Compound  Case  Theory  Remark  Lower bound on the orders of magnitude by which uptake is faster on Ru(0001) than on HfO$_2$ at 150 °C  Lower bound on the orders of magnitude by which uptake is faster on Ru(0001) than on HfO$_2$ at 250 °C  Upper bound on log10 of the uptake-rate ratio, Ru(0001) to HfO$_2$, at 150 °C  Upper bound on log10 of the uptake-rate ratio, Ru(0001) to HfO$_2$, at 250 °C
bare Ru(0001) as against amorphous HfO$_2$ with 6.7 × 10¹⁴ OH/cm²  initial uptake of tetrakis(dimethylamido)hafnium after the inhibitor chlorotrimethylsilane (100 Pa; a full layer wherever it stays), at 10 Pa precursor  transition-state theory on r2SCAN+rVV10 (no better than guessing on published processes)  this method missed its lab check on sticking probabilities; first steps on ideal surfaces, not a film's selectivity; one patch of a glass that a learned potential made; the limits are for a further step that takes 1 s or no time; this approach missed its lab check on selectivity; uptake on HfO2 is rough; uptake on Ru(0001) may be too high  5.2  6.4  18.2  17.5